Compound  Case  Method  Remark  Vertical level above valence band of monoclinic ZrO2 (charge 0 to -1) [eV]  Relaxation energy after the vertical transition (charge 0 to -1) [eV]  Vertical level above valence band of monoclinic ZrO2 (charge -1 to 0) [eV]  Relaxation energy after the vertical transition (charge -1 to 0) [eV]  Mass-weighted displacement ΔQ between the charge states (0/-1) [amu^½ Å]
O vacancy near the interface of monoclinic-phase ZrO2(001) on an amorphous SiO2 layer  1.5 Å into the monoclinic ZrO2 layer from interface 1, 3-fold coordinated by Zr  HSE06 hybrid DFT  one site in one model; this method missed its lab check  5.60  0.70  4.02  0.88  2.3